## the gas-phase reaction Ir(EtCp)(CO)2 → Ir(CO)2 + EtCp
a collision-limit estimate on ωB97M-V//PBE0-D3(BJ) with Lindemann falloff results
remark: not checked against measurements; spin-orbit coupling is treated only roughly
log10 of an upper bound on the rate constant in s⁻¹ (300 °C, in 100 Pa of N2): -15.1

## free pair of neutral hydrogen and selenium atoms, state: lowest found, energy reference: free atoms
scalar-relativistic CCSD(T) results
remark: not checked against measurements
interaction energy (0.05 Å apart): 6614.7 eV
interaction energy (0.07 Å apart): 4147.6 eV
interaction energy (0.1 Å apart): 2435.7 eV
interaction energy (0.125 Å apart): 1701.8 eV
interaction energy (0.15 Å apart): 1241.3 eV
interaction energy (0.2 Å apart): 712.0 eV

## solid-phase Ru(C₅H₅)(CO)₂Cl, 4 formula units per primitive cell of the P21/c molecular crystal
rev-vdW-DF2 results
remark: this method missed its lab check on differences between like compounds; melting and decomposition are ignored; this method overstates metal-organics' vapor pressures, on average over tenfold; this functional's sublimation energies depend on the pseudopotentials
log10 of the vapor pressure in Pa (25 °C): -1.2
log10 of the vapor pressure in Pa (50 °C): 0.1
log10 of the vapor pressure in Pa (100 °C): 2.1
log10 of the vapor pressure in Pa (150 °C): 3.7
sublimation temperature at a vapor pressure of 1 Torr: 373 K

## w-ZnO(101̄0) (wurtzite) following HF adsorption on the clean surface to θ = 1.5 nm⁻², lateral cell area of 1.34 nm²
r2SCAN+rVV10 results
mean Bader charge (added H bonded to 1 O): 0.66 e
mean H-O bond length (added H bonded to 1 O): 1.003 Å

## an isolated pair of neutral Mn and Te atoms, lowest electronic state found, the interaction energy over the bare nuclei's repulsion
scalar-relativistic r2SCAN results
remark: not checked against measurements
screening function (0.3 Å apart): 0.132
screening function (0.35 Å apart): 0.104
screening function (0.4 Å apart): 0.0832
screening function (0.45 Å apart): 0.0677
screening function (0.5 Å apart): 0.0547
screening function (0.6 Å apart): 0.0352

## H–Si(111) (one Si–H bond per surface Si), band of the symmetric C-H stretch of CH3 bonded to C (3 modes per cell) at the reacting site after the step Si-H* + Hf(NEtMe)4 → Si-Hf(NEtMe)3* + HNEtMe, lateral cell size 1.2 nm²
r2SCAN+rVV10 results
remark: the product may have lower forms
harmonic wavenumber (intensity-weighted mean): 3010 cm-1
anharmonic wavenumber (Morse estimate): 2881 cm-1
harmonic wavenumber with D in place of H: 2163 cm-1

## amorphous SiO₂ network, reaction Si-O + H2O → Si-OH + H-O of one molecule with one Si-O bond, one bond selected for low ETS, r = 1.61 Å, CN(attacked Si) = 4 O, CN(leaving O) = 2 Si, θ(Si–O–Si) = 132°
PBE0-D3(BJ) on r2SCAN+rVV10 geometries results
remark: the same calculation in r2SCAN+rVV10 missed its lab check on reaction energies; a learned potential made the glass
reaction energy (from the free gas and the empty glass, negative if favourable): -0.36 eV

## the gas-phase reaction TaF5(CO) → TaF5 + CO
CCSD(T)//PBE0-D3(BJ) results
remark: not checked against measurements
bond dissociation enthalpy at 298 K: 37.3 kJ/mol